DFT results

| crystal | space group | system | theory | remark | result |
|---|---|---|---|---|---|
| ZrPdSn | P63/mmc | - | SevenNet-0 (machine-learned potential) | - | elastic stiffness constant C$_{44}$ 29.98 GPa; Hill-averaged Poisson ratio 0.367; longitudinal sound velocity v$_l$ (polycrystalline) 4.410 km s⁻¹; speed of sound (shear waves, polycrystal) 2.021 km s⁻¹; θ$_D$ from elastic constants 252.7 K |
| Ga6PAs5 | C2 | (100) surface, 11.9 Å film | HSE12 | - | calculated direct gap E$_g$,dir 1.844 eV |
| Ta$_6$W$_5$Ru | #71 | (001) facet, 20.3 Å thick | r2SCAN | - | specific surface energy 3.25 J/m^2 |
| Pt$_3$SSe$_2$Te$_3$ | #8 | - | MS2 | - | density of states N(E) averaged over approximately E$_F$ ± 0.4 eV 0.295 states/eV per atom |
| V$_2$Fe$_3$Al | - | (101) slab, ~11 Å thick ({310} of the parent cubic lattice) | PBEsol | - | magnetic moment per atom 0.13 μB per atom |
| TiRhP | P-62m | (10-10) surface, 21.5 Å film | PBEsol | - | specific surface energy 2.55 J/m^2 |
| Ga$_3$N$_2$P | #44 | (100) facet, 8.5 Å thick | BEEF-vdW | - | E$_{vac}$ − E$_{CBM}$ 4.26 eV |
| LaAgGa2Al | I-4m2 | - | PBEsol | - | density of states N(E) averaged over approximately E$_F$ ± 0.4 eV 0.293 states/eV per atom |
| Bi2Te3-type In$_2$Te$_3$ | - | Au on the In site, doped with 12.5% gold | r²SCAN+D3(BJ) | - | lattice parameter a 4.247 Å; lattice parameter c 28.73 Å; average bond length at the dopant site (6 nearest neighbors) 2.858 Å; relative change in mean atomic volume -3.009 % |
| Y$_8$PTe$_4$Se$_3$ | #166 | neutral He at an interstitial site, 32-site supercell | PBEsol | - | density of states N(E) averaged over approximately E$_F$ ± 0.4 eV 0.410 states/eV per atom |
| CmCl$_3$ | #176 | - | r2SCAN | - | volume 25.0 A^3/atom |
| MgPd$_2$ | #62 | (001) facet, 4.1 Å thick | PBEsol | doubtful | density of states N(E) averaged over approximately E$_F$ ± 0.2 eV 0.635 states/eV per atom |